According to HISS, Bi on Si's site next to Bi on Si's site in diamond cubic Si in Fd-3m (net spin 1 μB at charge +1 and 0 μB at charge 0) (remark: one charge is never the lowest (negative U); it has rearranged away from the named sites; the pair isn't bound at some charges; such values missed their lab check) has a reorganisation energy λ for q = +1, starting at the q = 0 equilibrium geometry of 0.42 eV.
At the DFT-r2SCAN level, the point defect C_{O} in o-HfO₂ in Pca2₁ (on the O site with 4 Hf neighbours at a mean 2.18 Å, net spin 0 μB at charge +4 and 1 μB at charge +3, in a metastable form at charge +3) (remark: it has rearranged away from the named sites; from an extrapolated curve; such values missed their lab check) shows a reorganisation energy λ for q = +3, starting at the q = +4 equilibrium geometry of 1.17 eV and an electron–phonon coupling strength (Huang–Rhys factor) in charge state +3, from the geometry of charge state +4 of 55.
At the DFT-r2SCAN level, Sc on Si's site next to a vacancy of C in 4H-SiC in P63mc (on the hexagonal site of C and the quasi-cubic site of Si, net spin 0 μB at charge -1 and 1 μB at charge -2) (remark: the spin is unsure; a lower electronic state was found; such values missed their lab check) shows a reorganisation energy λ for q = -1, starting at the q = -2 equilibrium geometry of 0.44 eV, an electron–phonon coupling strength (Huang–Rhys factor) in charge state -1, from the geometry of charge state -2 of 9.0, an effective phonon energy ħΩ in charge state -1, along the -1/-2 configuration coordinate of 43 meV, a reorganisation energy λ for q = -2, starting at the q = -1 equilibrium geometry of 0.45 eV, an electron–phonon coupling strength (Huang–Rhys factor) in charge state -2, from the geometry of charge state -1 of 8.9 and an effective phonon energy ħΩ in charge state -2, along the -1/-2 configuration coordinate of 45 meV.
At the DFT-r2SCAN level, Cd on Ga's site next to Zn on Ga's site in wurtzite GaN in P63mc (net spin 1 μB at charge -1 and 0 μB at charge -2, in a metastable form at charge -2) (remark: the pair isn't bound at some charges; such values missed their lab check) shows a reorganisation energy λ for q = -1, starting at the q = -2 equilibrium geometry of 0.27 eV, an electron–phonon coupling strength (Huang–Rhys factor) in charge state -1, from the geometry of charge state -2 of 5.2, an effective phonon energy ħΩ in charge state -1, along the -1/-2 configuration coordinate of 35 meV, a reorganisation energy λ for q = -2, starting at the q = -1 equilibrium geometry of 0.31 eV, an electron–phonon coupling strength (Huang–Rhys factor) in charge state -2, from the geometry of charge state -1 of 5.7 and an effective phonon energy ħΩ in charge state -2, along the -1/-2 configuration coordinate of 40 meV.